Ca(OTf)2 (space group R-3) by r²SCAN+rVV10 -> E_f -1.9 eV/atom
CaBiCr2O8(110) surface (space group I-4m2), top layer 2 O, then BiCr by r2SCAN meta-GGA -> workfunction 5.5 eV
Sr2PtCuP2(10-11) surface (space group P-6m2), top layer Sr, then Pt by r2SCAN meta-GGA -> workfunction 2.7 eV
yttrium hafnate pyrochlore(110) surface, top layer a half-occupied layer of O, then a half-occupied layer of YHf, a half-occupied layer of O and YHfO3 by r2SCAN meta-GGA -> position of filled surface states above the valence band edge 0.12 eV, direction-averaged surface stress (tensile positive) 3.8 N/m
Sb2Te2S (space group R-3m), Te-on-Sb antisite, in the growth that favours it most by r²SCAN+rVV10 with HSE06 band edges (remark: further charges may be stable) -> formation energy E_f of the defect with charge +1 for a Fermi level at the top of the valence band 0.47 eV, formation energy E_f of the defect with charge 0 for a Fermi level at the top of the valence band 0.89 eV, formation energy E_f of the defect with charge -1 for a Fermi level at the top of the valence band 1.26 eV
NbPSe (space group Immm), (011) surface, ending in Se over P by r2SCAN meta-GGA -> workfunction 5.3 eV
NbWB3(131) surface (space group Cmcm), top layer B, then B and W by r2SCAN meta-GGA -> direction-averaged surface stress (tensile positive) 5.0 N/m
m-hafnium(IV) oxide, Mg–Mg defect pair (Mg_Hf–Mg_Hf) by r2SCAN meta-GGA (remark: the host may rearrange around Mg_Hf–Mg_Hf(0)) -> pair binding energy (Mg_Hf^0 + Mg_Hf^0 -> (Mg_Hf–Mg_Hf)^0, isolated defects minus complex) 0.83 eV
SrBiO2Br (space group Cmcm), Tm incorporated on the Bi sublattice by r²SCAN with HSE06 band edges -> zero-phonon line (ZPL) for electron capture at q = +1 3.78 eV, Franck–Condon shift for electron capture at charge +1 1.51 eV, mean phonon energy ħω for electron capture at q = +1 46 meV, lower limit of the Huang-Rhys parameter for electron capture at q = +1 32.7, classical energy barrier to non-radiative electron capture by the defect in charge state +1 0.85 eV, free-to-bound emission peak (radiative electron capture, initial q = +1) 2.27 eV
MgHg2Te3 (space group Cc), Te vacancy, site 4a at 0.37 0.08 0.13 by r²SCAN+rVV10 with HSE06 band edges (remark: further charges may be stable) -> trap level Et − Ev (2+/0) 0.47 eV, trap depth Ec − Et (2+/0) 0.59 eV
2H-tungsten(IV) telluride, native W interstitial, in the growth that favours it most by r²SCAN+rVV10 with HSE06 band edges -> formation energy E_f of the defect with charge +2 for a Fermi level at the top of the valence band 2.42 eV, formation energy E_f of the defect with charge +1 for a Fermi level at the top of the valence band 2.36 eV
calcium hafnium sulfide (space group Pnma), Hf-on-Ca antisite by DD-RSH-CAM -> trap level Et − Ev (2+/+) 2.36 eV, trap depth Ec − Et (2+/+) 0.21 eV, trap level Et − Ev (+/0) 2.37 eV, donor ionization energy (+/0) 0.21 eV